compound & symmetry & case & method & bond length O-O (at the defect) [Å] \\
\hline
alpha-Al2O3 & R-3c, no. 167 & O_i defect, charge +1, C1 symmetry & PBEsol at r²SCAN's lattice & 1.370 \\